Simulation summary

## α-quartz O2Si (space group #154), complex of Al incorporated on the Si sublattice and a Cu interstitial (Al_Si–Cu_i), charge +1, spin 1/2, about C1 symmetry, nucleus: Cu with 3 O at 1.86 to 1.99 Å, part of the defect and with the most spin
HSE06 hybrid DFT results
remark: transition-metal guests' couplings missed their lab check; much of the isotropic part may be the PAW potential's error; the orbital term is left out, and may be large
copper-63 hyperfine interaction along the principal axis of weakest coupling: -12.2 MHz
intermediate-magnitude principal value of the ⁶³Cu hyperfine tensor: 421 MHz
⁶³Cu principal hyperfine coupling constant (largest in magnitude): -592 MHz
core spin-polarization contribution to A_iso(⁶³Cu): -230 MHz

## monoclinic ZrO2 (space group P21/c), Cu on Zr's site, charge 0, spin 1/2, about C1 symmetry, nucleus: Cu with 4 O at 1.81 to 1.89 Å, part of the defect, 3.07 Å from the atom with the most spin
HSE06 hybrid DFT results
remark: transition-metal guests' couplings missed their lab check
copper-63 hyperfine interaction along the principal axis of weakest coupling: -0.69 MHz
intermediate-magnitude principal value of the ⁶³Cu hyperfine tensor: -7.71 MHz
⁶³Cu principal hyperfine coupling constant (largest in magnitude): -8.02 MHz
core spin-polarization contribution to A_iso(⁶³Cu): 0.31 MHz

## wurtzite ZnO (space group P63mc), Cu on Zn's site next to a vacancy of Zn, charge -1, spin 1, about Cs symmetry, nucleus: Cu with 4 O at 1.82 to 1.93 Å, part of the defect and with the most spin
HSE06 hybrid DFT results
remark: transition-metal guests' couplings missed their lab check; much of the isotropic part may be the PAW potential's error; the orbital term is left out, and may be large
copper-63 hyperfine interaction along the principal axis of weakest coupling: -172 MHz
intermediate-magnitude principal value of the ⁶³Cu hyperfine tensor: -230 MHz
⁶³Cu principal hyperfine coupling constant (largest in magnitude): -305 MHz
core spin-polarization contribution to A_iso(⁶³Cu): -147 MHz